[DFT-PBEsol] SrCaGe₂O₆ (P4/mmm, #123), 1/1 SL (remark: doubtful): direction-averaged hole mass mh (harmonic mean) = 0.909 m₀
[DFT-PBEsol] LiBa₂CuO₄ (P4/mmm, #123) (remark: doubtful: the gap is so narrow that the bands may be inverted): direction-averaged hole mass mh (harmonic mean) = 1.096 m₀
[DFT-PBEsol] Be₄CoAl (F4̄3m, #216): direction-averaged hole mass mh (harmonic mean) = 0.356 m₀, G_Hill = 166.6 GPa, Young's modulus (Voigt–Reuss–Hill average) = 370.2 GPa, elastic modulus C11 = 382.7 GPa, elastic modulus C12 = 46.48 GPa, elastic modulus C44 = 165.7 GPa
[DFT (r2SCAN)] SiGeO₄ (I4̄, #82), 3/3 SL (remark: doubtful): direction-averaged hole mass mh (harmonic mean) = 5.285 m₀
[DFT-PBEsol] NaCuClI (P3m1) (remark: doubtful): direction-averaged hole mass mh (harmonic mean) = 0.576 m₀
[r2SCAN+rVV10] SrCaMo₂O₈ (P1̄, #2), 2/2 SL: direction-averaged hole mass mh (harmonic mean) = 2.371 m₀
[DFT (r2SCAN)] Mg2Hg4S4TeSe (Cm): direction-averaged hole mass mh (harmonic mean) = 0.235 m₀
[r2SCAN+D3(BJ)] GeSeS (P2₁/c, #14), 2/2 SL: direction-averaged hole mass mh (harmonic mean) = 0.546 m₀
[DFT-PBEsol] CdHgC₂N₄ (R3̄m, #166), 1/1 SL (remark: doubtful): direction-averaged hole mass mh (harmonic mean) = 0.759 m₀
[DFT (r2SCAN)] RbHSO3 (P-1) (remark: doubtful): direction-averaged hole mass mh (harmonic mean) = 4.324 m₀
[TPSS] chalcopyrite MgSiSb₂: direction-averaged hole mass mh (harmonic mean) = 0.180 m₀
[hybrid DFT (HSE06)] SrLi₂O₂ (I4₁/amd, #141) (remark: doubtful): direction-averaged hole mass mh (harmonic mean) = 1.638 m₀
[DFT-PBEsol] α-AgAlO₂ (remark: doubtful: two programs disagree under PBEsol): direction-averaged hole mass mh (harmonic mean) = 1.103 m₀
[DFT-PBEsol] Sr₂H₂O₂ClBr (P3m1, #156): direction-averaged hole mass mh (harmonic mean) = 1.322 m₀, G_Hill = 15.44 GPa, Young's modulus (Voigt–Reuss–Hill average) = 40.89 GPa, elastic modulus C11 = 67.84 GPa, elastic modulus C12 = 31.75 GPa, elastic modulus C13 = 21.99 GPa
[vdW-DF3-opt1] In₂SeS (P2/m, #10), 1/1 SL (remark: doubtful: it relaxed to a cell whose proportions differ from the given one's by over 8%): direction-averaged hole mass mh (harmonic mean) = 0.309 m₀
[DFT (r2SCAN)] Cs₂LaScCd₂S₆ (C2/m, #12), 1/1 SL (remark: doubtful: two programs disagree under PBEsol): direction-averaged hole mass mh (harmonic mean) = 1.284 m₀
[DFT (r2SCAN)] CsRbCaMgSb2 (Pm), 2 + 2 superlattice (remark: doubtful): direction-averaged hole mass mh (harmonic mean) = 0.890 m₀
[DFT-PBEsol] GaP (P4₂/mnm, #136): direction-averaged hole mass mh (harmonic mean) = 0.290 m₀ [lab value: GaP (F-43m): hole mass 0.67 m_e (300 K)]
[DFT (r2SCAN)] Ba2Ca4SeTe5 (C2/m): direction-averaged hole mass mh (harmonic mean) = 0.402 m₀
[optB88-vdW] K6OSeS (P3m1), 1 + 1 superlattice: direction-averaged hole mass mh (harmonic mean) = 1.487 m₀
[DFT-PBEsol] In3Ga3P4As2 (C222), 2 + 2 superlattice: direction-averaged hole mass mh (harmonic mean) = 0.112 m₀
[DFT (r2SCAN)] ZrSiO₄ (I4₁/amd, #141): direction-averaged hole mass mh (harmonic mean) = 2.347 m₀
[rev-vdW-DF2] PNBrCl (Cm, #8), 2/2 SL: direction-averaged hole mass mh (harmonic mean) = 2.532 m₀
[r2SCAN+D4] Na₂Cu₂BrClI₂ (P3m1, #156), 1/1 SL: direction-averaged hole mass mh (harmonic mean) = 0.802 m₀